First-principles data

crystal  system  theory  remark  result
(Al, Mo) co-doped rutile TiO2 with 2 Al and 1 Mo on Ti sites in 16 formula units  most stable ordering identified (Cm), optimized at zero stress, undistorted rutile axes labeled so that a ≤ b  PBEsol  not checked against measurements; functionals disagree on whether it's polar; the cell is polar, so this may be a frozen ferroelectric's response; undoped rutile TiO2 comes out much too soft; includes local shifts around the defects  formal-charge ionic polarization 7.3 μC cm⁻²
Ni(Me-amd) adsorbed on Al-terminated NiAl(100)  Me-amd: N,N'-dimethylacetamidinate  RPBE//rev-vdW-DF2  the same calculation in rev-vdW-DF2 missed its lab check  formation energy referenced to solid Ni and gas-phase CH4, NH3 and H2 3.74 eV